Computed values

1. (0001)-cut slab of B4 (wurtzite, P63mc) ZnO with 10 cationic layers and vacuum on both sides, 2×2 cell, with 2 × (OH⁻ added on the positive face and H⁺ added on the negative face) per 36 Å² cell: r2SCAN+rVV10 (remark: not checked against measurements) relaxation of the metal-layer spacing d_7,8 compared with the bulk crystal (first layer on the positive side of the polarization) 0.2 %, relaxation of the metal-layer spacing d_8,9 compared with the bulk crystal (first layer on the positive side of the polarization) 0.2 %, relaxation of the metal-layer spacing d_9,10 compared with the bulk crystal (first layer on the positive side of the polarization) 0.5 %
2. Pca2_1 HfO$_2$ (101) slab in vacuum (8 cation layers), polar axis c, at -1.5% biaxial strain, bare: r2SCAN+rVV10 (remark: this method missed its lab check; it may have no barrier to the lower form; only metastable) relaxation of the metal-layer spacing d_7,8 compared with the bulk crystal (first layer on the positive side of the polarization) -9.8 %